Compound	Symmetry	System	Functional	Remark	Lowest principal elastic dipole moment at charge 0 (positive sign: defect expands the lattice) [eV]	Middle principal value of the elastic dipole tensor Pij at q = 0 (positive = expands the crystal) [eV]	P1 in the 0 charge state (elastic dipole principal values ordered P1 ≥ P2 ≥ P3, positive for dilatation of the crystal) [eV]
α-quartz SiO2	P3221	N on O's site next to interstitial H, in its lowest form at each charge	HSE06 hybrid DFT	not checked against measurements	-0.4	0.3	3.6